Calculated properties

Calculations on tetragonal Pt9ScZr2 [P4/mmm] with r2SCAN yield an enthalpy of formation of -1.13 eV/atom.
With r2SCAN, we obtain for orthorhombic F6HfSr [Cmme] an enthalpy of formation of -4.18 eV/atom.
With r2SCAN, we obtain for monoclinic C3In3Nb4V2 [C2/c] an enthalpy of formation of -0.47 eV/atom.
Calculations on tetragonal PtSn2Y [P4/nmm] with r2SCAN yield an enthalpy of formation of -0.80 eV/atom.
Calculations on Hf2Ti4Ge3N3 [C2/c] with r2SCAN yield an enthalpy of formation of -1.26 eV/atom.
With r2SCAN, we obtain for monoclinic AuIrS4 [P2/m] an enthalpy of formation of -0.33 eV/atom.
With r2SCAN, we obtain for rhombohedral C3OS4Sc8 [R-3m] an enthalpy of formation of -1.85 eV/atom.
With r2SCAN+U+rVV10, we obtain for rhombohedral Cl8Co2KMn [R-3] an enthalpy of formation of -1.26 eV/atom.
With r2SCAN, we obtain for monoclinic Cs3Ge9H6N2 [P21/c] an enthalpy of formation of -0.23 eV/atom.
With r2SCAN+rVV10, we obtain for triclinic C36H30I2P2Pd [P-1] an enthalpy of formation of 0.00 eV/atom.
With r2SCAN+U, we obtain for orthorhombic F5KNiRh [Imma] an enthalpy of formation of -2.23 eV/atom.
With r2SCAN+rVV10, we obtain for orthorhombic AgNaNpSe3 [Cmcm] an enthalpy of formation of -1.20 eV/atom.
Calculations on trigonal Br6PbPrRb [P-31c] with r2SCAN+rVV10 yield an enthalpy of formation of -1.73 eV/atom.
With r2SCAN+U, we obtain for rhombohedral Cl8NpRbZn2 [R-3] an enthalpy of formation of -1.85 eV/atom.
With r2SCAN, we obtain for hexagonal SrZn4Zr [P6/mmm] an enthalpy of formation of -0.35 eV/atom.
Calculations on rhombohedral Cl9Cs3Gd2 [R-3c] with r2SCAN+rVV10 yield an enthalpy of formation of -2.60 eV/atom.
Calculations on rhombohedral GaGeLiO4 [R-3] with r2SCAN yield an enthalpy of formation of -2.04 eV/atom.
Calculations on cubic CrH6NaSr [F-43m] with r2SCAN yield an enthalpy of formation of -0.39 eV/atom.
With r2SCAN+rVV10, we obtain for monoclinic Cl7Li3Pu [Cm] an enthalpy of formation of -2.08 eV/atom.
With r2SCAN, we obtain for cubic MgNY3 [Pm-3m] an enthalpy of formation of -0.83 eV/atom.
With r2SCAN, we obtain for monoclinic CrK2O12Pu3 [C2/m] an enthalpy of formation of -2.45 eV/atom.
Calculations on trigonal Br6InRbSr [P-31c] with r2SCAN+rVV10 yield an enthalpy of formation of -1.67 eV/atom.
Calculations on Sn4PSe3 [I4/mmm] with r2SCAN+rVV10 yield an enthalpy of formation of -0.30 eV/atom.
With r2SCAN, we obtain for tetragonal CuGe2PdSr [I-4m2] an enthalpy of formation of -0.55 eV/atom.
With r2SCAN, we obtain for Ti2Pd9Sn [P4/mmm] an enthalpy of formation of -0.61 eV/atom.
With r2SCAN, we obtain for Ba3LaPu2O9 [C2/m] an enthalpy of formation of -3.26 eV/atom.
Calculations on monoclinic BiO6ScSr2 [P21/c] with r2SCAN yield an enthalpy of formation of -2.68 eV/atom.
With r2SCAN, we obtain for tetragonal Ag5Sc4Y [P4/mmm] an enthalpy of formation of -0.27 eV/atom.
Calculations on U2Nb3Ge4 [Pnma] with r2SCAN yield an enthalpy of formation of -0.58 eV/atom.
Calculations on C16H14O6Zn [P21] with r2SCAN+rVV10 yield an enthalpy of formation of -0.40 eV/atom.
Calculations on monoclinic F7NaZn3 [C2/c] with r2SCAN yield an enthalpy of formation of -2.61 eV/atom.
Calculations on La2RhGa [P21/m] with r2SCAN yield an enthalpy of formation of -0.72 eV/atom.